Computed values

Task: estimate the r2SCAN+rVV10 result for a freestanding (100)-oriented film of GeO2 in the α-PbO2 structure (Pbcn, 2 cation layers thick) (indices in the a, b, c = 4.3, 5.3, 4.8 Å setting, adsorbate-free) (remark: not checked against measurements; the film left that phase as it relaxed, and what it became depends on the search).
Answer: mean Bader charge of the cations in cation layer 1, counted inward from the surface and averaged over the two faces 2.46 e